TaRu5 in Cmmm by GGA-PBEsol (remark: without LO-TO splitting) → highest phonon wavenumber at q = 0 (without LO–TO splitting) 240 cm⁻¹
Bi2Sb4As3Se3 in No. 2 by HSE06 hybrid DFT → average volume per atom 26.0 A^3/atom